CCSD(T)//ωB97X-D3(BJ) run on gas-phase ion-pair formation e⁻ + SiH(OMe) → SiH⁻ + OCH3⁺ (rearranged) + e⁻ (remark: not checked against measurements) finished: thermodynamic energy threshold E_thr at 0 K = 10.57 eV
optB88-vdW//rev-vdW-DF2 run on dissociation step *CH₃C(CH₂)CHC(CH₂)(CH₃)O → *CH₃C(CH)CH₂ + *CH₃C(CH₂)O on the (101̄5) facet of Ru (remark: not checked against measurements) finished: reaction energy relative to isolated adsorbed species, without coadsorbate interactions = -0.65 eV
DFT (r2SCAN) run on H interstitial in amorphous In-Sn-O (In:Sn = 9:1), defect charge -1, H bridging two In at 1.89 and 2.17 Å, H to nearest O 2.50 Å (remark: a learned potential made the glass; this method's wavenumbers just missed their lab check) finished: highest harmonic vibrational frequency of H = 1300 cm⁻¹, net Bader charge of H = -0.47 e
rev-vdW-DF2 with HSE06 band edges run on bixbyite In2O3 (Ia-3), Er on In's site, on the 24d site with 6 O neighbours at a mean 2.19 Å, with the pure elements as reservoirs (remark: the guest's 4f shell is frozen; not checked against measurements) finished: defect formation energy at mid-gap = -4.58 eV, energetically most favorable charge state, Fermi level halfway between VBM and CBM = 0.00 e
DFT-PBEsol run on Mg-doped tetragonal (P42/nmc) Hf₀.₅Zr₀.₅O₂ with Mg on 3.12% of cation sites and compensating vacancies on 1.56% of O sites, polar-phase (111) in-plane lattice, ε∥ = +2%, this phase in its lowest-energy epitaxial orientation, single quasirandom Zr₁₆Hf₁₅MgO₆₃ supercell (remark: the same calculation in r2SCAN+rVV10 missed its lab check; the tetragonal cell is distorted, and is tetragonal only on average) finished: energy difference from the polar Pca2_1 film, E − E_film(Pca2_1) = 10.4 meV per formula unit
r²SCAN+rVV10//rev-vdW-DF2 run on reaction Pt(acac)2* → Pt(CH3C(O)CHC(CH2)O)(acac)* + H* on Si-terminated PtSi(011) (axes b < a < c), acac: acetylacetonate (remark: the same calculation in rev-vdW-DF2 missed its lab check) finished: activation barrier relative to the adsorbed reactant = 0.92 eV, ETS relative to the gas-phase reactant = -1.69 eV
DFT (r2SCAN) run on non-crystalline In–Ga–Zn oxide with [In]:[Ga]:[Zn] = 2:1:3, O atom (bonded to 2 In and 1 Zn; 3.54 Å from the defect) at an O vacancy (charge 0; the missing O was bonded to 1 In, 2 Ga and 1 Zn; nearest metals Ga at 1.5 Å, In at 1.9 Å, Zn at 2.0 Å, Ga at 2.4 Å and In at 3.2 Å) (remark: not checked against measurements; a learned potential made the glass; with the core hole its sign may differ) finished: initial-state O 1s core-level shift (CLS) from the mean O binding energy in the defect-free film = -0.18 eV, O 1s binding energy shift without final-state effects, relative to the same atom in the absence of the defect = -0.02 eV
r²SCAN+rVV10//rev-vdW-DF2 run on PF₃ adsorbed on the Si-terminated (101̄1) surface of hexagonal MoSi₂ (remark: the same calculation in rev-vdW-DF2 missed its lab check) finished: adsorption energy E_ads (negative = bound) = -1.36 eV, formation energy (gas-phase references: HF, PH₃, H₂) = -2.76 eV